First-principles data

Si(111), with one H on each top Si atom, etch step (*Si)SiHCl2 + HCl(g) → *SiH + SiHCl3(g) (HCl breaking the last Si-Si back bond), 1.15 nm² cell / HSE06-D3(BJ)//r2SCAN+rVV10 (remark: not checked against measurements) / pre-reaction adsorption energy (negative = favorable): -0.24 eV / overall reaction energy (isolated reactants to isolated products): -0.34 eV / adsorbed product complex energy with respect to the isolated reactants: -0.72 eV / desorption energy E_des of the volatile product: 0.38 eV
amorphous SiO2 with a surface OH concentration of 4.1 × 10¹⁴ cm⁻², etch step (*O)2SiF(OH) + HF(g) → (*O)SiF2(OH) + *OH (HF breaking the Si-O back bond), Si site with initial d(Si–F) = 1.59 Å and d(Si–O) = 1.59, 1.61, 1.63 Å, 1.45 nm² supercell / r2SCAN+rVV10 (remark: not checked against measurements; one patch of a glass that a learned potential made; one site of one small amorphous model; the reference surface relaxed to a lower form; the surface is metastable, as it has a lower form) / pre-reaction adsorption energy, negative for a bound state: -0.79 eV / E(product) − E(separated reactants): -0.42 eV / energy of reaction at the most stable site found, referenced to the separated reactants: -0.73 eV
Si0.5Ge0.5(100)-(2×1) with one Cl per dimer atom, etch step (*Ge)(*GeCl)(*Si)SiCl + HCl(g) → (*Ge)(*Si)SiCl2 + *GeHCl (HCl breaking the Si-Ge dimer bond), surface unit cell of 1.22 nm² / rev-vdW-DF2//r2SCAN+rVV10 (remark: not checked against measurements; one random arrangement of the alloy) / pre-reaction adsorption energy, negative for a bound state: -0.15 eV / E(product) − E(separated reactants): -0.05 eV
hydrogen-passivated (2×1) reconstruction of the germanium (001) surface, outside the reaction site, reaction C2H2(g) → C2H2* (addition to dangling bonds; one C atom bonds to each site) at the two atoms of one dimer (bare Ge and bare Ge), surface cell area 2.56 nm² / r2SCAN+rVV10 (remark: not checked against measurements) / adsorption energy prior to reaction, negative for binding: -0.49 eV / energy of the product relative to the separated reactants: -2.16 eV